Calculated properties

## bond scission of adsorbed (CH3)2NNH2 that gives CH3N(CH2)NH2* and H* on iridium (111)
harmonic transition-state theory on optB88-vdW//rev-vdW-DF2 results
remark: the same calculation in rev-vdW-DF2 missed its lab check on barriers
log10 of the forward rate constant in s⁻¹ (200 °C): 6.3
log10 of the forward rate constant in s⁻¹ (300 °C): 7.6
log10 of the forward rate constant in s⁻¹ (400 °C): 8.4
log10 of the backward rate constant in s⁻¹ (300 °C, per site at unit coverages): 4.0
log10 of the reaction probability per collision from the gas (300 °C): 0.0

## initially bare α-Al2O3(0001), after replacing 2.9 O per nm² by 2 Cl each, reaction O(surface) + 2 HCl(g) → 2 Cl(surface) + H2O(g), 1.37 nm² cell
HSE06//r²SCAN+rVV10 results
remark: not checked against measurements
mean reaction energy (from zero up to this coverage): -1.36 eV
mean reaction energy (from 0.7 per nm² up to this coverage): -1.26 eV

## wet-etch reaction in which aqueous OH⁻ breaks the Si-Si bond of silicon modeled as a SiH2(OH)-SiH(SiH3)2 cluster, 3 extra explicit H2O, [etchant] = 1 M, direct route, no adduct
ωB97M-V/C-PCM//B3LYP-D4 results
remark: this method missed its lab check
Gibbs energy barrier at 25 °C (largest rise from the reactants or any minimum reached first): 68.3 kJ/mol
log10 of the Eyring rate per bond in s⁻¹ (25 °C, 1 mol/L of etchant): 0.8

## perovskite (CaTiO3)_8 containing 1 substitutional Zr at Ti positions, P1 crystal, free of mechanical stress
r²SCAN+rVV10 results
remark: not checked against measurements
effective coordination number of Ti: 5.8
largest displacement of Ti from its ideal site: 0.11 Å
mean bond length of Zr: 2.062 Å
shortest bond of Zr: 2.059 Å
effective coordination number of Zr: 6
largest displacement of Zr from its ideal site: 0.01 Å

## SiCl2CH3* → CH3* + SiCl2* on Ni-terminated δ-Ni2Si(100) (b < a < c)
optB88-vdW//rev-vdW-DF2 results
remark: not checked against measurements
reaction energy (each species adsorbed separately): 0.53 eV

## clean anatase TiO2(101) surface, ordered monolayer of the phosphonic acid C11H25O4P (R-PO(OH)2 → RPO3H* + H*, R = 11-hydroxyundecyl, H* on a surface anion)
optB88-vdW on rev-vdW-DF2 geometries results
remark: this kind of calculation missed its lab check; at one density or more, protons moved, so the layer isn't quite the equation's product
packing density with the lowest energy per molecule (out of 2.58, 3.45 and 5.17): 2.58 molecules/nm²

## (0001) surface of β-Si3N4 with NH2 and NH coverages of 6.0 and 6.0 nm⁻², Ga atom (in C4H10Ga; bonded to 2 C, and to 2 N of the surface) of the adsorbed product of the step N-H* + GaEt3 → N-GaEt2* + C2H6, areal coverage of 0.67 per square nanometer
r²SCAN ΔSCF on r²SCAN+rVV10 geometries results
remark: its lab check passed, but had no case like this; its calibration, in a metal, may not carry over; the product may have lower forms
core-level Ga 2p3/2 binding energy (from the vacuum level of the adsorbate-free surface, calibrated to one measured line): 1120.32 eV

## GaAs (F-43m) with a substitutional magnesium concentration of 1.4×10²¹ cm⁻³ (6.25% of the gallium sublattice), neutral dopants on a regular lattice, r2SCAN cell of the dopant-free crystal, SOC off
r2SCAN results
remark: not checked against measurements
Fermi level below the valence band edge: 0.312 eV
Fermi level below the conduction band edge: 1.331 eV

## near-interface N dangling bond back-bonded to three Ga for SiO2 on polar Al0.25Ga0.75N faces, 0.9 Å into the Al0.25Ga0.75N from interface 2, the N face, (000-1), of Al0.25Ga0.75N against SiO2, total charge +1, reaction: N-H + H on an anion → bare N + H2
r2SCAN results
remark: one path at one site in one model; not checked against measurements
energy of the initial state relative to the neutral dangling bond alone, H2 in the gas and a hole at the valence edge of Al0.25Ga0.75N: -5.07 eV

## thermal ALD of Rh on Rh(111) from [RhCl(CO)2]2, then AlH3(N(CH3)3), doses: 10 Pa for 2 s then 100 Pa for 10 s, with 5 s purges
a mean-field microkinetic model on rev-vdW-DF2 (worse than guessing on published processes) results
remark: this model missed its lab check; the model has no sink for the precursor's carbon, so any that stays limits growth; some by-products' volatility is assumed; saturation is unsure, as dense layers rebuild the surface; no growth of Rh, with solid RhAl favoured; that may be false, as this functional puts deposition too far uphill; the co-reactant alone keeps depositing its own metal; not yet steady
net Rh growth per cycle (100 °C): 0.00 atoms/nm²

## Ca3Tl5 [Cmcm], r²SCAN geometry, b < a < c setting
r²SCAN with spin–orbit coupling + Boltzmann transport with a constant mean free path results
remark: the same calculation in r2SCAN missed its lab check
apparent carrier density from the size of the mean Hall coefficient at 295 K: 1.75 ×10²² cm⁻³
Hall mobility at 295 K per nm of mean free path: 1.04 cm²/(V s)

## wurtzite-type Al0.67Sc0.33N containing Ti at 12.5% of cation sites and charge-balancing cation vacancies at 4.17% of cation sites, relaxed lattice parameters and positions (zero stress), one Al24Sc16Ti6N48 SQS, no configurational averaging
r²SCAN+rVV10 results
effective coordination number of N: 3.7
mean bond length of N: 1.956 Å

## NiSi2 [Fm-3m], cleavage on the (111) plane, fluorite-type structure, cut between atomic planes 1.55 Å apart, with Si outermost on both sides
r2SCAN results
density of broken bonds: 39.8 per nm²
longitudinal elastic stiffness along the plane's normal: 299 GPa

## the reaction HF* → F* + H* on Al/Ni-terminated NiAl(110)
r²SCAN+rVV10//rev-vdW-DF2 results
remark: the same calculation in rev-vdW-DF2 missed its lab check
activation barrier from the adsorbed reactant: 0.10 eV
energy of the transition state relative to the gas-phase reactant: -0.17 eV

## bare C54-TiSi2(001), reaction MoCl5 → MoCl4* + Cl* at a full inhibitor layer of trimethoxy(propyl)silane (bound by Si(nPr)(OMe)3 → SiC5H13O2* + CH3O*; 1.3 per nm²), less one molecule per cell,, 1.57 nm² cell, gas at 10 Pa
transition-state theory on optB88-vdW//r²SCAN+rVV10 results
remark: not checked against measurements; from a constrained structure, not a true saddle; the product can fall back, so it assumes a further step that takes 1 s; the slab has a lower form; with estimated vibrations
log10 of the net rate per site in s⁻¹, ignoring competing reactions (250 °C): 3.1
log10 of the net rate per site in s⁻¹, ignoring competing reactions (400 °C): 2.9
log10 of the net rate per site in s⁻¹, ignoring competing reactions (550 °C): 2.7

## the reaction cyclo[C(CH(CH3)2)CH2CH2CH(CH3)CH2CH2]* → cyclo[C(CH(CH3)2)CH2CH2CH(CH3)CH2CH]* + H* on Ru(10-11)
harmonic transition-state theory on r²SCAN+rVV10//rev-vdW-DF2 results
remark: the same calculation in rev-vdW-DF2 missed its lab check on barriers
log10 of the forward rate constant in s⁻¹ (200 °C): 13.0
log10 of the forward rate constant in s⁻¹ (300 °C): 13.0
log10 of the forward rate constant in s⁻¹ (400 °C): 13.1
log10 of the backward rate constant in s⁻¹ (300 °C, per site at unit coverages): 4.8